Calculated properties

GGA-PBEsol run on BaCdSr2 in P4mm finished: C13 = 11.58 GPa, C33 = 21.32 GPa, C44 = 12.94 GPa, ν (Hill average) = 0.232, aggregate compressional wave velocity V_P = 2.732 km/s, v_t (polycrystal) = 1.615 km/s
GGA-PBEsol run on NbPd2Pt in P4/mmm finished: C13 = 190.2 GPa, C33 = 323.0 GPa, C44 = 83.83 GPa, ν (Hill average) = 0.354, aggregate compressional wave velocity V_P = 5.013 km/s, v_t (polycrystal) = 2.385 km/s
GGA-PBEsol run on Pb2GaNbO6 in P4/mmm finished: C13 = 116.0 GPa, C33 = 271.9 GPa, C44 = 88.25 GPa, ν (Hill average) = 0.279, aggregate compressional wave velocity V_P = 5.819 km/s, v_t (polycrystal) = 3.221 km/s
GGA-PBEsol run on AgHf2Ir in P4/mmm finished: C13 = 150.7 GPa, C33 = 225.7 GPa, C44 = 69.07 GPa, ν (Hill average) = 0.377, aggregate compressional wave velocity V_P = 3.983 km/s, v_t (polycrystal) = 1.771 km/s
GGA-PBEsol run on ZrNb2Mo in P4/mmm finished: C13 = 114.4 GPa, C33 = 213.6 GPa, C44 = 45.35 GPa, direction-averaged Drude plasma frequency = 6.336 eV, unscreened plasma energy in the basal plane = 6.674 eV, Drude ħω_p (c-axis component) = 5.599 eV
PBEsol+D3(BJ) run on BeZnS2 in P-4m2 finished: C13 = 72.16 GPa, C33 = 138.5 GPa, C44 = 61.80 GPa, ν (Hill average) = 0.282, aggregate compressional wave velocity V_P = 6.597 km/s, v_t (polycrystal) = 3.636 km/s
N12 run on Cu2ZnTiS4 in I-42m finished: C13 = 71.07 GPa, C33 = 101.7 GPa, C44 = 29.51 GPa, ν (Hill average) = 0.369, aggregate compressional wave velocity V_P = 5.277 km/s, v_t (polycrystal) = 2.402 km/s
GGA-PBEsol run on As4BeGe2Mg in I-4 finished: C13 = 49.04 GPa, C33 = 100.7 GPa, C44 = 44.78 GPa, ν (Hill average) = 0.274, aggregate compressional wave velocity V_P = 4.964 km/s, v_t (polycrystal) = 2.771 km/s
GGA-PBEsol run on Co2RhTi3 in P4/mmm finished: C13 = 162.8 GPa, C33 = 198.5 GPa, C44 = 63.08 GPa, maximum site-projected spin moment = 0.638 Bohr magnetons, ν (Hill average) = 0.375, aggregate compressional wave velocity V_P = 5.697 km/s
GGA-PBEsol run on Ca2CN2O in R-3m finished: C13 = 61.28 GPa, C33 = 222.1 GPa, C44 = 8.74 GPa, ν (Hill average) = 0.376
GGA-PBEsol run on BBrGe2O3 in P321 finished: C13 = 15.65 GPa, C33 = 56.15 GPa, C44 = 15.84 GPa, ν (Hill average) = 0.300, aggregate compressional wave velocity V_P = 4.230 km/s, v_t (polycrystal) = 2.261 km/s
HSEsol run on AuSiSr in P-6m2 finished: C13 = 47.14 GPa, C33 = 72.50 GPa, C44 = 32.33 GPa, ν (Hill average) = 0.300, aggregate compressional wave velocity V_P = 3.932 km/s, v_t (polycrystal) = 2.102 km/s
GGA-PBEsol run on ZnIn2GeO6 in R3 finished: C13 = 77.50 GPa, C33 = 192.6 GPa, C44 = 46.46 GPa, ν (Hill average) = 0.321, aggregate compressional wave velocity V_P = 5.721 km/s, v_t (polycrystal) = 2.937 km/s
GGA-PBEsol run on ordered AlAs0.5Sb0.5 in P3m1 finished: C13 = 30.76 GPa, C33 = 127.2 GPa, C44 = 26.05 GPa, ν (Hill average) = 0.274, theoretical Vickers hardness (H_v, empirical model) = 4.880 GPa, aggregate compressional wave velocity V_P = 5.087 km/s
BEEF-vdW run on GaSbSr in P3m1 finished: C13 = 23.92 GPa, C33 = 42.16 GPa, C44 = 24.47 GPa, ν (Hill average) = 0.285, aggregate compressional wave velocity V_P = 3.290 km/s, v_t (polycrystal) = 1.803 km/s
WC run on MgZnSe2 in P3m1 finished: C13 = 36.48 GPa, C33 = 90.22 GPa, C44 = 13.94 GPa, ν (Hill average) = 0.353, aggregate compressional wave velocity V_P = 4.310 km/s, v_t (polycrystal) = 2.054 km/s
GGA-PBEsol run on CaO6SnTe in P312 finished: C13 = 53.69 GPa, C33 = 105.7 GPa, C44 = 42.88 GPa, ν (Hill average) = 0.285, aggregate compressional wave velocity V_P = 5.680 km/s, v_t (polycrystal) = 3.114 km/s
GGA-PBEsol run on ScInTe2 in R-3m finished: C13 = 25.96 GPa, C33 = 66.00 GPa, C44 = 35.86 GPa, ν (Hill average) = 0.232, aggregate compressional wave velocity V_P = 3.453 km/s, v_t (polycrystal) = 2.039 km/s
r²SCAN run on PSc2Se in P4/mmm finished: C13 = 31.33 GPa, C33 = 231.8 GPa, C44 = 51.35 GPa, ν (Hill average) = 0.224, aggregate compressional wave velocity V_P = 6.606 km/s, v_t (polycrystal) = 3.938 km/s
GGA-PBEsol run on Al6GaSb7 in R3m finished: C13 = 28.56 GPa, C33 = 103.3 GPa, C44 = 26.00 GPa, ν (Hill average) = 0.268, theoretical Vickers hardness (H_v, empirical model) = 4.434 GPa, aggregate compressional wave velocity V_P = 4.580 km/s
vdW-DF-cx run on InPCl6 in P312 finished: C13 = 2.36 GPa, C33 = 18.72 GPa, C44 = 3.02 GPa, ν (Hill average) = 0.273
WC run on Br2Cl4Cs2Te in I4/mmm finished: C13 = 8.76 GPa, C33 = 18.71 GPa, C44 = 8.48 GPa, ν (Hill average) = 0.251, aggregate compressional wave velocity V_P = 2.368 km/s, v_t (polycrystal) = 1.365 km/s
SG4 run on BaHIO in P6_3mc finished: C13 = 12.57 GPa, C33 = 55.46 GPa, C44 = 3.05 GPa, ν (Hill average) = 0.366
GGA-PBEsol run on BaLaMg2 in P4/mmm finished: C13 = 21.84 GPa, C33 = 31.39 GPa, C44 = 28.08 GPa, ν (Hill average) = 0.259, aggregate compressional wave velocity V_P = 3.385 km/s, v_t (polycrystal) = 1.930 km/s
GGA-PBEsol run on MgS4Se4Zn7 in P3m1 finished: C13 = 41.04 GPa, C33 = 126.9 GPa, C44 = 23.04 GPa, ν (Hill average) = 0.317, aggregate compressional wave velocity V_P = 4.824 km/s, v_t (polycrystal) = 2.496 km/s
HSE run on MgOSc2 in R-3m finished: C13 = 33.52 GPa, C33 = 162.0 GPa, C44 = 35.46 GPa, ν (Hill average) = 0.258, aggregate compressional wave velocity V_P = 6.801 km/s, v_t (polycrystal) = 3.885 km/s
GGA-PBEsol run on AsO6PSn in P312 finished: C13 = 69.37 GPa, C33 = 173.2 GPa, C44 = 41.35 GPa, ν (Hill average) = 0.301, aggregate compressional wave velocity V_P = 6.616 km/s, v_t (polycrystal) = 3.530 km/s
GGA-PBEsol run on D022 MoNi3 finished: C13 = 204.4 GPa, C33 = 364.7 GPa, C44 = 152.4 GPa, ν (Hill average) = 0.318, aggregate compressional wave velocity V_P = 6.397 km/s, v_t (polycrystal) = 3.305 km/s
HSE run on Al2HfV in P4/mmm finished: C13 = 85.12 GPa, C33 = 204.0 GPa, C44 = 119.5 GPa, ν (Hill average) = 0.247, aggregate compressional wave velocity V_P = 5.722 km/s, v_t (polycrystal) = 3.316 km/s
GGA-PBEsol run on GdGe2LiPt in I-4m2 finished: C13 = 82.98 GPa, C33 = 188.2 GPa, C44 = 63.80 GPa, maximum site-projected spin moment = 7.022 Bohr magnetons, ν (Hill average) = 0.280, aggregate compressional wave velocity V_P = 4.304 km/s
GGA-PBEsol run on C3Si2Ti in P3m1 finished: C13 = 92.12 GPa, C33 = 422.1 GPa, C44 = 32.38 GPa, ν (Hill average) = 0.323
GGA-PBEsol run on NaP2RbZn2 in P-3m1 finished: C13 = 12.98 GPa, C33 = 45.74 GPa, C44 = 18.10 GPa, ν (Hill average) = 0.219, aggregate compressional wave velocity V_P = 4.668 km/s, v_t (polycrystal) = 2.799 km/s